DFT results

Q: What does LDA give for W2Si (space group I4/mcm)?
A: The V/N is 14.0 Å³/atom.

Task: estimate the PET-OMat-S (machine-learned potential) result for SnBe₂SiP₄ (space group I-4).
Answer: E_f -0.31 eV per atom